We ran r2SCAN+rVV10 on the reaction [C2F3O2]* + Ru(tmm)(CO)3 → [C2F3O2]Ru(tmm)(CO)2* + CO (Ru(tmm)(CO)3 = tricarbonyl(trimethylenemethane)ruthenium) at a full inhibitor layer of CF3COOH (bound by CF3COOH + NH2* → C2O2F3* + NH3; 3.4 per nm²) on amorphous Si3N4 with 4.3 NH2 and 4.3 NH per nm² (1.16 nm² cell) (remark: an unconfirmed saddle; one patch of a glass that a learned potential made; the slab has a lower form) and found that its reacting Ru-O distance at the transition state is 2.82 Å and its reacting Ru-C distance at the transition state is 2.95 Å.

We ran r2SCAN ΔSCF on r2SCAN+rVV10 geometries on a surface Si atom (bonded to 3 O, and to O of the adsorbate; 2.0 Å below the adsorbate-free surface's top heavy atom) beside reacted 2,2,6,6-tetramethyl-3,5-heptanedione (enol) (turned into C12H23O2 (with CH3 from the slab, on Si)) on amorphous SiO2 bearing 4.1 silicon-bound CH3 groups per square nanometer (surface concentration Γ = 0.34 nm⁻²) (remark: its lab check passed, but had no case like this; one small patch, and a learned potential made the glass; other products may be lower) and found that its Si 2p3/2 BE (vs. E_vac of the adsorbate-free surface, one-point calibration to experiment) is 107.97 eV, its Si 2p3/2 relative binding energy (substrate line set to zero) is -0.12 eV, its initial-state contribution to the Si 2p3/2 core-level shift relative to the substrate peak is -0.02 eV and its relaxation contribution to the Si 2p3/2 chemical shift with respect to the substrate peak is -0.10 eV.

When the gas-phase dissociation AlCl2(StBu) → AlCl2 + StBu is calculated with ωB97M-V//ωB97X-D3(BJ) (remark: not checked against measurements), the BDE(0 K) is 3.90 eV.

When the band of the antisymmetric C-H stretch of CH2 bonded to C and N (mixed with the antisymmetric C-H stretch of CH3 bonded to N; the higher in wavenumber of 2 such; one mode per cell) at the reacting site after the step O-H* + Hf(NEtMe)4 → O-Hf(NEtMe)3* + HNEtMe on OH/H-terminated Si(100)-(2×1) (one of each per dimer, all OH on the same side of the dimer row) (A_cell = 1.2 nm²) is calculated with r2SCAN+rVV10 (remark: not checked against measurements; this method's intensities are noisy on Si and Ge, and weak ones by twofold or more; the product may have lower forms), the IR intensity per cell from the dynamic dipole normal to the surface is 0.4 km/mol.

When a hydrogen atom occupying an oxygen lattice site in bixbyite diindium trioxide (q = +1, no scattering by free electrons or holes) is calculated with PBEsol (partly with r2SCAN force constants) + T-matrix and Boltzmann transport (remark: the same calculation in r2SCAN missed its lab check on dopants that give free carriers; the defect's scattering is probably a little low; rough, as an atom is too loosely held to be harmonic), the κL at 300 K with 1 × 10¹⁷ defects/cm³ is 12.8 W/m-K, the κL at 300 K with 1 × 10¹⁸ defects/cm³ is 12.7 W/m-K, the κ_lat(300 K) at a defect concentration of 1×10¹⁹ cm⁻³ is 12.3 W/m-K, the lattice thermal conductivity κL (300 K, 1e20 defects/cm³) is 9.91 W/m-K and the kL (300 K, defect conc. 1e21 cm⁻³) is 5.46 W/m-K.

We ran hybrid DFT (HSE06) on Cu_Sn defect in a free-standing 1T-SnS2 monolayer (remark: the same atoms are lower as another defect; such values missed their lab check) and found that its (+2/+1) defect level above the top of the valence band is 0.30 eV, its (+2/+1) defect level below the bottom of the conduction band is 2.23 eV, its vacuum-referenced (+2/+1) charge transition level is -7.15 eV, its (+1/0) defect level above the top of the valence band is 0.93 eV, its (+1/0) defect level below the bottom of the conduction band is 1.59 eV and its vacuum-referenced (+1/0) charge transition level is -6.51 eV.

We ran r2SCAN+rVV10 on O3 adsorbed on TiN(111), with a full layer of NH in the places of the next N (coverage 1.08 per nm², reacted: split into O2H (with H from the surface, on Ti) and O (on Ti), 1 O-O bond opened) (remark: not checked against measurements; an idealized termination; other products may be lower) and found that its adsorption energy of the reacted state relative to the gas-phase molecule (negative if exothermic) is -4.68 eV.

We ran PBE0-D3(BJ)//ωB97X-D3(BJ) on the gas-phase dissociative electron attachment e⁻ + WOF4(AsH3) → WF4(AsH3) + O⁻ (remark: not checked against measurements) and found that its thermodynamic threshold (T = 0 K) is 5.63 eV.